rev-vdW-DF2 predicts that the band of the C-C stretch of CH3 bonded to C (mixed with the symmetric N-C stretch of CH2 bonded to C and N; rock of CH3 bonded to C; the 2nd highest in wavenumber of 3 such; one mode per cell) at the reacting site after the step O-H* + SiMe3(NEt2) → O-SiMe2(NEt2)* + CH4 on α-cristobalite SiO2(101) with 4.9 single silanols per nm² (1.6 nm² cell) (remark: such values missed their lab check in r2SCAN+rVV10; the product may have lower forms) has a harmonic frequency ω of 997 cm⁻¹.
DFT-PBEsol predicts that a single W adatom on Ta(110) with Cu in a quarter of its top layer (remark: not checked against measurements; the added element's arrangement is assumed) has an E_d (hopping, easiest direction) of 1.439 eV and an adatom–surface atom exchange barrier, E_ex of 0.439 eV.
DFT-r2SCAN gives an O atom (bonded to 3 Ga at 1.82 to 1.93 Å) (the higher in coupling of 2 such) in amorphous Ga2O3 (quenched, defect-free, sample ID 7) (remark: such values missed their lab check; a learned potential made the glass) a C_Q (e²qQ/h) of ¹⁷O of 6.16 MHz and a η (EFG) of 0.46.
rev-vdW-DF2 gives the reaction NiCp(NO)* + H* → Ni(NO)* + CpH* on Al-terminated Ni2Al3(10-11) (remark: this method missed its lab check; probably too high; only an estimate, as no saddle converged) an activation energy relative to the separately adsorbed reactants of 2.19 eV.
r2SCAN+rVV10 predicts that one W adatom on free-standing 1L 1H-MoS2 with one substitutional Nb (Nb_Mo) (remark: this method missed its lab check; the path crosses beside the opening) has an energy change from an adatom on the pristine sheet to the transition state for crossing the sheet of 0.40 eV.
DFT-r2SCAN gives Al diffusion along the Σ13 (510)[001] symmetric tilt grain boundary in bcc Mo (remark: this method missed its lab check) a Q ∥ [001] (incl. any defect formation) of 2.67 eV and a Q ∥ [1-50] (incl. any defect formation) of 4.40 eV.
r2SCAN+rVV10 gives the reaction Zr-O + CH3OH → Zr-OCH3 + H-O of one molecule with one Zr-O bond in amorphous ZrO2 (at one 2.05 Å bond picked as typical, with the attacked Zr bonded to 6 O, and the leaving O to 3 Zr at angles of 99° and 125° to the bond, in the product) (remark: a learned potential made the glass; other bonds change too; the molecule splits at another bond first) a net atomic charge on the attacked Zr (Bader) of 2.61 e, a partial charge (Bader) on the leaving O of -1.32 e, an atoms-in-molecules (AIM) net charge of the molecule's oxygen of -1.22 e and a transferred-H Bader charge of 0.64 e.
optB88-vdW//rev-vdW-DF2 gives the reaction Ti(C6H6)2* → Ti(cyclo[CCHCHCHCHCH])(C6H6)* + H* on Si-terminated C54-TiSi2(111) precovered with 7.7 CH3 per nm² (1.82 nm² surface supercell) (remark: the same calculation in rev-vdW-DF2 missed its lab check on clean surfaces' barriers; the surface itself rearranges; the layer rearranges into a higher form than its reference, and a lower one may exist; the barrier may be too low, as DFT didn't follow the whole path) an activation energy (E_a) relative to the adsorbed reactant state of 2.42 eV and an E_TS relative to the gas-phase reactant of 1.68 eV.
DFT-HSE06 gives an yttrium dopant on a hafnium site (Y_{Hf}) in o-hafnium oxide (space group Pca2_1) (charge 0, spin 1/2, about C1 symmetry, nucleus: O with 3 Hf at 2.13 to 2.25 Å and 1 O at 2.34 Å, with the most spin) (remark: a lower, rearranged state exists; the defect's images may have set the spin's place; the electron may be partly the host's own) a spin-up minus spin-down p occupation in the atom's PAW sphere of 0.488 electrons.
rev-vdW-DF2 predicts that interstitially dissolved phosphorus just under the stepped (10-15) face of ruthenium (energetically most favourable site 2.15–4.3 Å into the slab, at 1.0 P atoms per square nanometre) (remark: metastable, as a structure with a displaced host atom lies over 1 eV lower) has a maximum displacement of the host atoms of 0.36 Å and an E_strain(host) of 3.18 eV.
r2SCAN+rVV10 on r2SCAN geometries predicts that cleavage along a (111) plane doped with Ni at Co sites in CoSi2 (cobalt disilicide) (space group Fm-3m) (fluorite-type structure, 2.05 Ni per nm² (1 per 4 primitive surface cells), charge-neutral cell, cleaved between atomic planes 1.53 Å apart, Si-terminated on both sides) (remark: not checked against measurements) has a change in relaxed ideal work of fracture per Ni atom (energy at the new surface minus that in the bulk, negative if embrittling) of -0.11 eV, a relative change in relaxed work of separation with respect to the pure crystal of -0.9 % and a Griffith work of fracture after relaxation (both fracture surfaces together) of 3.81 J m⁻².
r2SCAN+rVV10 gives a slab of Pca2_1 Hf0.5Zr0.5O2(001) in contact on both sides with the Si face of short-circuited CoSi2(001) electrodes (8 cation planes thick, ordered alloy, fluorite-type CoSi2 strained to fit the film, abrupt single-domain model, polarization counted from cubic fluorite, with 1/2 F added for each outermost cation at its top interface, polarized toward the top interface, planes counted from the interface that the polarization points away from) (remark: not checked against measurements; the electrode is strained by up to 5.1%) a mean QTAIM charge of the cations in cation plane 1 of 2.58 e, a mean QTAIM charge of the cations in cation plane 2 of 2.67 e, a mean QTAIM charge of the cations in cation plane 3 of 2.67 e, a mean QTAIM charge of the cations in cation plane 4 of 2.67 e, a mean QTAIM charge of the cations in cation plane 5 of 2.67 e and a mean QTAIM charge of the cations in cation plane 6 of 2.67 e.
ωB97X-D3(BJ) gives gaseous Fe(OAc)3 (name: tris(acetato)iron) a center-to-ligand Fe-O separation of 2.048 Å, a minimum bond angle θ(O–Fe–O) of 64 deg and a largest angle subtended at Fe by two O atoms of 155 deg.
TASK gives V_Al near the Al2O3/Al0.25Ga0.75N(0001) interface (d = 3.4 Å from interface 1 into Al0.25Ga0.75N, (0001) Ga-face of Al0.25Ga0.75N abutting Al2O3, NN: 4 N) (remark: one site in one model; the same calculation in HSE06 missed its lab check) an effective correlation energy U_eff at charge state -1 of 0.49 eV and an effective correlation energy U_eff at charge state -2 of 0.66 eV.
B3LYP-D4/C-PCM with 12 explicit outer waters gives aqueous [Ir(C3H4N2)(OH)(H2O)4]²⁺ (octahedral, singlet, ligand bound by 1 ring N, protonated at ring N; ligand, in any protonation state: imidazole) a mean Ir–N_ring bond distance of 2.009 Å, an average Ir–OH bond length of 2.042 Å, a mean Ir–O(aqua) distance of 2.091 Å, a number of solute–outer water hydrogen bonds with the solute as donor of 9 and a number of H-bonds accepted by the solute from the outer waters of 4.
DFT-r2SCAN predicts that Ta segregant at the N-terminated Ir(111)/TiN(111) coincidence interface (area per solute 1.02 nm², supercell with 16:13 surface cells, rotation angle 13.9°, in-plane strains in TiN of 0.8% and 0.8%) (remark: not checked against measurements; an idealized interface, with no sites tried inside the TiN) has a surface segregation energy, substitutional solute in bulk Ir to the Ir fracture surface, negative if bound of -0.88 eV.
B3LYP-D4/C-PCM gives the second intermediate in the aqueous cleavage of the Si-Ge bond of SiH2(GeH3)-GeH3 (a cluster model of SiGe) by F⁻ (4 further explicit waters, etchant at 1 mol/L, associative path; at this point: with the bond broken and a new group on the center) a silicon–germanium separation along the bond to the leaving group of 3.544 Å, a new Si–F bond length of 1.680 Å and a ∠(new ligand–central atom–leaving group) of 160 deg.
DFT-r2SCAN predicts that the hydrogen–vacancy complex (H_{i}–V_{As}) in zinc-blende aluminum arsenide (charge -1, Cs symmetry, atom: the defect's H, with 2 Al as neighbours) has an Einstein frequency along the stiffest axis (all other atoms fixed) of 1702 cm⁻¹, a ν̃_E (intermediate-stiffness axis, all other atoms fixed) of 526 cm⁻¹ and a lowest vibrational wavenumber from the single-atom partial Hessian (all other atoms frozen) of 492 cm⁻¹.
DFT-r2SCAN predicts that Be on Ga's site next to Mn on Ga's site in wurtzite GaN (space group P63mc) (in its lowest form at each charge) (remark: not checked against measurements) has a relaxation volume ΔV_rel of the 0 charge state of -7.6 Å³, a strain derivative of the formation energy in charge state 0 under tensile biaxial strain in the (001) plane of 127 meV/%, a strain derivative of the defect formation energy for uniaxial stress along [100] (tensile strain positive), charge state 0, minimum over defect orientations of 0 meV/% and a strain derivative of the defect formation energy for uniaxial stress along [100] (tensile strain positive), charge state 0, maximum over defect orientations of 64 meV/%.
HSE06 on r2SCAN geometries predicts that an In atom (bonded to 5 O; 3.17 Å from the defect) at an O vacancy holding one H (charge -1; as H on metal; the missing O was bonded to 2 In, 1 Ga and 1 Zn; nearest metals Zn at 2.0 Å, Ga at 2.1 Å, In at 2.3 Å, In at 2.5 Å and In at 3.2 Å) in amorphous In-Ga-Zn oxide (In:Ga:Zn = 3:1:1) (remark: such values missed their lab check, which had only other elements; a learned potential made the glass; it may ionize in a larger cell; metals trap two of the electrons, and in HSE06 such forms are almost never as stable as charge +1) has a ¹¹⁵In NQCC (C_Q) of 284 MHz.
HSE06 ΔSCF on r2SCAN+rVV10 geometries predicts that a surface Ti atom (bonded to 5 O, and to Si of the adsorbate; 1.2 Å below the adsorbate-free surface's top heavy atom) beside the adsorbed product of the step Si2Cl6 → SiCl3* + SiCl3* (SiCl3 = trichlorosilyl) on TiO2(110) (rutile, clean surface) (surface coverage 0.87 nm⁻²) (remark: its lab check passed, but had no case like this; the product may have lower forms; less sure for a transition metal in a compound) has a Ti 2p3/2 binding energy shift relative to the substrate peak of -0.73 eV.
DFT (LDA) predicts that the polar Pca2₁ phase of Hf0.5Zr0.5O2 with 12.5 cat.% Ta and N on 6.25% of anion sites (σ = 0, one Hf14Zr14Ta4O60N4 SQS supercell, coherent polarization reversal with polar/spacer layer exchange) (remark: not checked against measurements) has an energy difference between the reversed and initial states at fixed dopant positions of 43.8 meV per formula unit and a P_s along c (ΔP/2) of 59.6 μC cm⁻².
r2SCAN+rVV10//rev-vdW-DF2 predicts that the reaction H2* + Cl* → HCl* + H* on Al-terminated Al3Ta(110) precovered with 8.6 Cl per nm² (1.4 nm² cell) (remark: the same calculation in rev-vdW-DF2 missed its lab check on clean surfaces' barriers; the surface itself rearranges; an adsorbed state may be short-lived; the layer has a lower arrangement that the search missed; may include a further rebuilding of the surface) has an activation energy relative to the separately adsorbed reactants of 1.65 eV.
DFT-r2SCAN predicts that Ru migration by the vacancy mechanism in RuAl (space group Pm-3m) (self-diffusion) has a relaxation volume Ω_rel of the lowest-energy state of -1.7 Å³ and a defect relaxation volume in the saddle-point configuration of 1.9 Å³.